Cd3SiO4F2 (space group #62), bromine replacing oxygen; a hydrogen-like model (on r2SCAN's band mass) (remark: a hydrogen-like estimate); EC − ED for Br (HSE06) 0.06 eV; min(ET − EV, EC − ET) for the deepest defect level in HSE06 0.06 eV
BiMg3Al5Te9 (space group #1), bromine replacing tellurium; the study of a defect in HSE06 (with r2SCAN+rVV10's lattice and size correction); EC − ED for Br (HSE06) 0.62 eV; HSE06 defect acceptor level above the VBM 1.94 eV; min(ET − EV, EC − ET) for the deepest defect level in HSE06 0.62 eV
LaLuS3 (space group #62), bromine replacing sulfur; the study of a defect in HSE06 (with r2SCAN+rVV10's lattice and size correction); EC − ED for Br (HSE06) 0.27 eV; min(ET − EV, EC − ET) for the deepest defect level in HSE06 0.27 eV